DFT results

PW91 predicts that the (100) surface of Ga2Al3P3As2 in Imm2 (4.0 Å film) (remark: doubtful: it includes the strain energy of another functional's geometry) has a surface energy of 0.60 J/m2. DFT (r2SCAN) gives the (100) surface plane of ZrTi2O in No. 65 (4.7 Å film) a surface energy of 1.91 J/m2. PBE+D3 predicts that the (0001) surface plane of ilmenite-type zinc metastannate (14.0 Å film) (remark: doubtful: it includes the strain energy of another functional's geometry) has a surface energy of 0.98 J/m2. EAM (force field) predicts that the (110) surface plane of TaCo2Ag in No. 225 (4.3 Å film) has a surface energy of 1.42 J/m2. DFT (LDA) predicts that the (010) surface of CoNiGe2 in Pmn21 (5.3 Å film) (remark: doubtful: it includes the strain energy of another functional's geometry) has a surface energy of 2.57 J/m2. rev-vdW-DF2 predicts that the (100) surface plane of LaCu2Ge2 in No. 139 (8.5 Å film) (remark: doubtful: it includes the strain energy of another functional's geometry) has a surface energy of 1.46 J/m2. r²SCAN+SOC gives the (001) surface of tetragonal WSi2 in I4/mmm (7.8 Å film) (remark: doubtful: it includes the strain energy of another functional's geometry) a surface energy of 2.62 J/m2. SevenNet-l3i5 (machine-learned potential) predicts that the (100) surface plane of BaCdPF in No. 129 (4.3 Å film) has a surface energy of 0.45 J/m2. DFT (LDA) predicts that the (11-20) surface plane of AuAg3 in No. 166 (8.6 Å film) (remark: doubtful: it includes the strain energy of another functional's geometry) has a surface energy of 1.62 J/m2. PET-MAD-S 1.6 (machine-learned potential) gives the (001) surface plane of rock-salt tin(II) telluride in No. 225 (9.4 Å film) a surface energy of 0.26 J/m2. PBE+D3(BJ) predicts that the (010) surface plane of Na6ZnSn2 in No. 12 (10.9 Å film) (remark: doubtful: it includes the strain energy of another functional's geometry) has a surface energy of 0.52 J/m2. DFT-PBE gives the (010) surface plane of Al4As3Sb in No. 8 (10.4 Å film) a surface energy of 0.62 J/m2. DFT-PBEsol predicts that the (110) surface plane of HfBiZn in No. 123 (4.6 Å film) (remark: doubtful: the cells may differ in a second way, such as a distortion that only some of them made, so their differences needn't come from the stated change) has a surface energy of 0.82 J/m2. DFT-PBE predicts that the (11-20) surface plane of delta-tungsten mononitride (7.1 Å film) (remark: doubtful: it includes the strain energy of another functional's geometry) has a surface energy of 1.84 J/m2. RPBE predicts that the (100) surface of TiSi in Cmmm (3.6 Å film) (remark: doubtful: it includes the strain energy of another functional's geometry) has a surface energy of 1.42 J/m2. DFT-PBEsol predicts that the (10-10) surface plane of 2H-gallium phosphide (16.6 Å film) has a surface energy of 0.75 J/m2. Experiment gives GaP (F-43m) a surface energy of 2.6 J/m² (single crystal, (100) face, indentation bend fracture). DFT-PBEsol predicts that the (10-10) surface plane of LuS (lutetium monosulfide) in No. 194 (9.4 Å film) has a surface energy of 1.01 J/m2. CHGNet 0.3.0 (machine-learned potential) predicts that the (001) surface plane of LiFeO2 (lithium iron(III) oxide) in No. 141 (8.1 Å film) has a surface energy of 0.59 J/m2. DFT-PBE predicts that the (100) surface of GeSiO4 in P21 (4.4 Å film) has a surface energy of 0.45 J/m2. SevenNet-l3i5 (machine-learned potential) predicts that the (100) surface of TaNi3 in Pmmn (6.3 Å film) has a surface energy of 1.65 J/m2. DFT (r2SCAN) predicts that the (010) surface plane of In3Ga2P4As in No. 44 (8.1 Å film) (remark: doubtful: it includes the strain energy of another functional's geometry) has a surface energy of 0.73 J/m2. DFT (r2SCAN) predicts that the (111) surface plane of Cu3Au-type TiPt3 (13.5 Å film) has a surface energy of 1.84 J/m2. MACE-MPA-0 (machine-learned potential) predicts that the (11-20) surface of EuGe2-type CaSi2 in P-3m1 (7.7 Å film) has a surface energy of 0.78 J/m2. SevenNet-l3i5 (machine-learned potential) gives the (110) surface of TiMoN in Imma (4.5 Å film) a surface energy of 2.19 J/m2.